Computed values

Within r²SCAN with HSE06 band edges, an oxygen vacancy (VO) in Mg3Nb2O8 (Cmce) (at (0, 0.24, 0.23), Wyckoff 8f) (remark: further charges may be stable) is found to have a transition level above valence band (+2/+1) of 4.22 eV, a transition level below conduction band (+2/+1) of 1.89 eV, a transition level above valence band (0/-1) of 5.46 eV and a transition level below conduction band (0/-1) of 0.65 eV.
Interstitial C in Al4SiC4 (P63mc) was studied in HSE06 (remark: further charges may be stable), where its transition level above valence band (+1/0) equals 1.02 eV, its transition level below conduction band (+1/0) equals 0.92 eV, its transition level above valence band (0/-2) equals 1.20 eV and its transition level below conduction band (0/-2) equals 0.74 eV.
Substitutional zinc on the copper site (ZnCu) in AgCu3O2 (R-3m) was studied in r²SCAN with HSE06 band edges (remark: further charges may be stable), where its transition level above valence band (+1/0) equals 1.34 eV and its transition level below conduction band (+1/0) equals 0.61 eV.
Within HSE06, C on N's site in Mg2TaN3 (C2/m) (site 4i at 0.23 0 0.74) (remark: further charges may be stable) is found to have a transition level above valence band (0/-1) of 0.28 eV and a transition level below conduction band (0/-1) of 1.86 eV.